Simulation summary

1. Y₅HgTe₄ [I4/m]: r²SCAN+rVV10 formation enthalpy -1.40 eV/atom
2. Ba₈In₈O₁₉ [Cm]: r²SCAN+rVV10 formation enthalpy -2.34 eV/atom